tetragonal Mn10FeCoNi8 (#87) was studied in EV93, where its net spin moment equals 2.26 Bohr magnetons per atom. Within DFT (PBEsol), a (010) slab of orthorhombic uranium diarsenide (UAs2) (#62) (7.6 Å slab) is found to have a net spin moment of 0.67 Bohr magnetons per atom. zircon-type thulium orthovanadate was studied in PBEsol+SOC, where its net spin moment equals 0.30 Bohr magnetons per atom. Within hybrid DFT (HSE06), a (0001) slab of hexagonal neptunium(III) iodide (NpI3) (#176) (9.1 Å slab) (remark: not the ground state) is found to have a net spin moment of 1.00 Bohr magnetons per atom. A (110) slab of cubic PuRu (#221) (11.7 Å slab) was studied in DFT (r2SCAN) (remark: doubtful), where its net spin moment equals 2.19 Bohr magnetons per atom. A (010) slab of orthorhombic Ta3Nb2Fe (#65) (13.5 Å slab) was studied in DFT (r2SCAN) (remark: doubtful), where its net spin moment equals 0.15 Bohr magnetons per atom. Within hybrid DFT (HSE06), cubic barium holmium tantalate (Ba2HoTaO6) (#225) is found to have a net spin moment of 0.40 Bohr magnetons per atom. Within DFT (PBEsol), a (11-20) slab of rhombohedral PdNiCu2 (#166) (7.8 Å slab) is found to have a net spin moment of 0.10 Bohr magnetons per atom. monoclinic PtNi2Ag3O6 (#12) was studied in hybrid DFT (HSE06), where its net spin moment equals 0.25 Bohr magnetons per atom. Within vdW-DF-C09, monoclinic Y5IrRhO12 (#5) is found to have a net spin moment of 0.04 Bohr magnetons per atom. Within optB88-vdW, a (10-11) slab of trigonal SrMn2F6 (#162) (14.0 Å slab) is found to have a net spin moment of 1.11 Bohr magnetons per atom. Within DFT (PBEsol), monoclinic FeCoPd2Mn2Ni2 (#10) (remark: doubtful) is found to have a net spin moment of 0.36 Bohr magnetons per atom. monoclinic Tl4Cr2F2I5Cl (#12) was studied in hybrid DFT (HSE06), where its net spin moment equals 0.57 Bohr magnetons per atom. A (101) film of CrAl4 (about 12 Å thick ({215} on the underlying tetragonal axes)) was studied in HSEsol, where its net spin moment equals 0.54 Bohr magnetons per atom. Within r2SCAN+SOC, rhombohedral Ti2Pd2Sn (#166) is found to have a net spin moment of 0.42 Bohr magnetons per atom. A (001) film of Co5Ni2 (about 11 Å thick ({210} on the underlying cubic axes), with Ru for the outermost Co) was studied in DFT (PBEsol), where its net spin moment equals 1.34 Bohr magnetons per atom. AlB2-type uranium disilicide was studied in DFT-LDA, where its net spin moment equals 0.42 Bohr magnetons per atom. The (100) surface of Fe3PdNi6 (P21/m) (12.6 Å film) was studied in DFT (r2SCAN), where its net spin moment equals 1.39 Bohr magnetons per atom. Within DFT (r2SCAN), a (001) slab of monoclinic nickel metasilicate (NiSiO3) (#15) (9.7 Å slab) is found to have a net spin moment of 0.40 Bohr magnetons per atom. A (10-10) slab of trigonal Ti3IrCo2 (#164) (11.0 Å slab) was studied in DFT (PBEsol), where its net spin moment equals 0.12 Bohr magnetons per atom. orthorhombic MgCu3O4 (#65) was studied in hybrid DFT (HSE06), where its net spin moment equals 0.38 Bohr magnetons per atom. A (101) slab of tetragonal MnFe2Co3 (#123) (10.7 Å slab) was studied in hybrid DFT (HSE06), where its net spin moment equals 2.55 Bohr magnetons per atom. The (0001) surface of V3Ru2Fe2 (R-3m) (11.8 Å film) was studied in r2SCAN+rVV10 (remark: doubtful), where its net spin moment equals 0.44 Bohr magnetons per atom. Within DFT (r2SCAN), a (110) slab of tetragonal Ir3Co4Pt (#99) (5.6 Å slab) is found to have a net spin moment of 1.36 Bohr magnetons per atom. A (101) slab of tetragonal Hf5MnSb2 (#140) (9.8 Å slab) was studied in DFT (r2SCAN), where its net spin moment equals 0.18 Bohr magnetons per atom. rhombohedral VP2S6 (#146) was studied in r2SCAN+rVV10, where its net spin moment equals 0.11 Bohr magnetons per atom. A (010) slab of orthorhombic Mn5FeCo6 (#65) (11.9 Å slab) was studied in HISS, where its net spin moment equals 2.67 Bohr magnetons per atom. Within DFT (PBEsol), orthorhombic Fe2SnPb3 (#42) is found to have a net spin moment of 0.73 Bohr magnetons per atom. Within DFT (PBEsol), a (10-10) film of CrGe (about 12 Å thick, with Sn for the outermost Ge) is found to have a net spin moment of 0.03 Bohr magnetons per atom. Within PBEsol+SOC, FeCo3Pt (P21/m) is found to have a net spin moment of 1.60 Bohr magnetons per atom. Within HSE12s, a (11-20) film of LaFe2Si (about 8 Å thick (on the ordered crystal's own axes), with Os for the outermost Fe) is found to have a net spin moment of 0.73 Bohr magnetons per atom. Within DFT (PBEsol), a (110) slab of monoclinic FeCo4Ge (#12) (12.6 Å slab) is found to have a net spin moment of 1.31 Bohr magnetons per atom.